Within DFT (r2SCAN), GdNi2Ga3 (P6/mmm, #191) is found to have a first-neighbor distance r(Ni–Ga) of 2.49 Å and a first-neighbor distance r(Gd–Ni) of 3.01 Å.
Within DFT (r2SCAN), Hf2Au2In (P4_2/mnm, #136) is found to have an avg. Bader vol. (Hf) of 14.6 Å3, an avg. Bader vol. (Au) of 23.9 Å3 and an avg. Bader vol. (In) of 22.4 Å3.
Mn2AlB2 (P4/mbm, #127) was studied in DFT (r2SCAN), where its resistivity–mean free path product along the worst axis equals 84.5 ×10⁻¹⁶ Ω m².
La3Au3Sb4 (I-43d, #220) was studied in r²SCAN+rVV10, where its B/G ratio equals 1.92, its vl equals 3.83 km s⁻¹, its S-wave velocity VS equals 2.12 km s⁻¹, its Debye velocity equals 2.36 km s⁻¹, its Debye characteristic temperature equals 237 K and its minimum lattice thermal conductivity κ_min equals 0.51 W/m·K.
Within DFT (r2SCAN), Y2Ag15Zn2 (R-3m, #166) is found to have an intraband plasma frequency of 4.52 eV, a square root of the mean-square Fermi velocity of 5.64 ×10⁵ m/s, a product of resistivity and mean free path of 14.8 ×10⁻¹⁶ Ω m², an ωp,min of 4.40 eV, a highest plasma frequency ωp in any direction of 4.77 eV and a ρλ along the most favorable axis of 13.7 ×10⁻¹⁶ Ω m².
CaMgNi3B (P6/mmm, #191) was studied in DFT (r2SCAN), where its resistivity–mean free path product along the worst axis equals 21.2 ×10⁻¹⁶ Ω m².
Within r²SCAN+U, Li2CuNiF6 (P2_1/c, #14) is found to have a zz component of the Li electric-field-gradient tensor in its principal axis system of -0.112 ×10²¹ V/m², a quadrupole asymmetry parameter for lithium of 0.66, a Li quadrupolar coupling constant CQ (absolute value) of 0.108 MHz, a highest Li NQR frequency of 0.058 MHz, a zz component of the Cu electric-field-gradient tensor in its principal axis system of -22.9 ×10²¹ V/m² and a quadrupole asymmetry parameter for copper of 0.33.
ScRh4ZnAl2 (P4/mmm, #123) was studied in DFT (r2SCAN), where its imaginary dielectric function ε2 (interband only) at 0.5 eV equals 29, its imaginary dielectric function ε2 (interband only) at 0.75 eV equals 26, its imaginary dielectric function ε2 (interband only) at 1 eV equals 28, its imaginary dielectric function ε2 (interband only) at 1.25 eV equals 27, its imaginary dielectric function ε2 (interband only) at 1.5 eV equals 23 and its imaginary dielectric function ε2 (interband only) at 2 eV equals 18.
YMgB (Cmcm) was studied in DFT (r2SCAN), where its zz component of the B electric-field-gradient tensor in its principal axis system equals -1.00 ×10²¹ V/m², its quadrupole asymmetry parameter for boron equals 0.07, its B quadrupolar coupling constant CQ (absolute value) equals 0.978 MHz and its highest B NQR frequency equals 0.489 MHz.
Mg4BiSbN (Cmcm, #63) was studied in DFT (r2SCAN), where its atomic volume equals 20 A^3/atom.
Within r²SCAN+rVV10, VN3S2Cl2 (P-1, #2) is found to have a B/G ratio of 1.64, a vl of 3.50 km s⁻¹, a S-wave velocity VS of 2.03 km s⁻¹, a Debye velocity of 2.25 km s⁻¹, a Debye characteristic temperature of 255 K and a minimum lattice thermal conductivity κ_min of 0.61 W/m·K.
RbK2CeCl6 (P2_1/c, #14) was studied in r²SCAN+U, where its avg. Bader vol. (Rb) equals 28.5 Å3, its avg. Bader vol. (K) equals 22.6 Å3, its avg. Bader vol. (Ce) equals 20.0 Å3 and its avg. Bader vol. (Cl) equals 38.2 Å3.
Within DFT (r2SCAN), Y2PtAg (Fm-3m, #225) is found to have an imaginary dielectric function ε2 (interband only) at 3 eV of 4.9 and an imaginary dielectric function ε2 (interband only) at 5 eV of 9.8.
Within DFT (r2SCAN), Sc2AsP (P4/mmm, #123) is found to have an atomic volume of 20 A^3/atom.
Within r²SCAN+U, Np2O2Cl5 (C2/m, #12) is found to have a Cl 3p PDOS per atom integrated over occupied states of 5.3 and an EF-referenced center of mass of the occupied Cl 3p partial DOS of -2.30 eV.
Ho5Ru19P12 (P-62m, #189) was studied in DFT (r2SCAN), where its compression modulus equals 226 GPa.
Within r²SCAN+rVV10, AgSeO3 (P-1) is found to have an avg. Bader vol. (Ag) of 16.9 Å3, an avg. Bader vol. (Se) of 15.8 Å3 and an avg. Bader vol. (O) of 14.6 Å3.
Within DFT (r2SCAN), Ca4CuZn3 (Pmm2, #25) is found to have a Bader partial charge averaged over Ca sites of 1.30 e, a Bader partial charge averaged over Cu sites of -1.36 e and a Bader partial charge averaged over Zn sites of -1.28 e.
Ag2H2P2O7 (Fddd, #70) was studied in r²SCAN shifted to the HSE06 gap, where its refractive index na at 589 nm equals 1.71, its refractive index along the b axis at 589 nm equals 1.70 and its refractive index nc at 589 nm equals 1.72.
Within r²SCAN+U, Tl2Ba4Cu2HgO10 (I4/mmm) is found to have a Bader partial charge averaged over Tl sites of 1.40 e, a Bader partial charge averaged over Ba sites of 1.56 e, a Bader partial charge averaged over Cu sites of 1.10 e, a Bader partial charge averaged over Hg sites of 0.67 e and a Bader partial charge averaged over O sites of -1.19 e.
Within r²SCAN+rVV10, Na2PbTcCl8 (P2/m, #10) is found to have a Bader partial charge averaged over Na sites of 0.89 e, a Bader partial charge averaged over Pb sites of 1.36 e, a Bader partial charge averaged over Tc sites of 1.73 e and a Bader partial charge averaged over Cl sites of -0.61 e.
Within hybrid DFT (HSE06), Ba2AgO3 (Immm, #71) is found to have a maximum absolute local magnetic moment on Ag (atomic-sphere integration) of 0.28 μB and a maximum absolute local magnetic moment on O (atomic-sphere integration) of 0.10 μB.
La2RhIrAl4 (Amm2, #38) was studied in DFT (r2SCAN), where its density of electronic states at εF equals 0.63 per eV per atom.
Hf4InAlC2 (P-3m1) was studied in DFT (r2SCAN), where its Hf 5d PDOS per atom integrated over occupied states equals 2.9, its EF-referenced center of mass of the occupied Hf 5d partial DOS equals -2.71 eV, its In 5s PDOS per atom integrated over occupied states equals 1.1, its EF-referenced center of mass of the occupied In 5s partial DOS equals -5.47 eV, its In 5p PDOS per atom integrated over occupied states equals 2.3 and its EF-referenced center of mass of the occupied In 5p partial DOS equals -2.64 eV.